{"compound": "Ga_Zn-doped cubic ZnS (F-43m) at 3.12% Zn-site occupancy (8.0×10^20 cm^-3)", "system": "neutral dopants arranged periodically, fixed undoped r2SCAN cell, without spin-orbit interaction", "method": "LAK on r²SCAN geometries", "remark": "not checked against measurements", "mean energy of the minority-spin Ga s level in the conduction band (above the valence band edge) [eV]": 3.51, "bottom of the minority-spin Ga s level in the conduction band (above the valence band edge) [eV]": 3.34, "top of the minority-spin Ga s level in the conduction band (above the valence band edge) [eV]": 3.58, "filling of the minority-spin Ga s level in the conduction band [%]": 0.0, "share on Ga of the minority-spin Ga s level in the conduction band [%]": 40}